K2NiF4-type Ca2SiO4 (space group I4/mmm), +2% biaxial strain in the (110) plane by PBEsol -> static dielectric constant 17.7
Ga3AlN4 (space group Cm, No. 8), (010) biaxial strain, ε = -3% by HSE06@PBE -> calculated Eg 3.72 eV [expt.: Al0.25Ga0.75N (alloy): optical gap 4.2 eV (film, nanostructure, 10 K, approximate absorption edge, waveguide layer in GaN quantum dot heterostructure, photoluminescence excitation)]
In2GaAsSb2 (space group P3m1), at 6 GPa by HSE06 -> calculated direct band gap 0.333 eV
NiAs-type nickel bismuthide (space group P6_3/mmc, No. 194), uniaxial strain ε = -2% along [0001] by r2SCAN -> density of states within about 0.2 eV of the Fermi energy 0.624 states/eV per atom, mean magnitude of the group velocity on the Fermi surface 6.394 10⁵ m/s, energy relative to the unstrained structure 2.127 meV/atom, axial stress under uniaxial loading (tensile positive) -1.864 GPa